{"compound": "ZrTiGe2O8", "space_group": "Immm", "method": "rigid-ion Morse (force field)", "mixing enthalpy with respect to Cmmm TiGeO4 and Cmmm ZrGeO4 [meV atom⁻¹]": 13.37}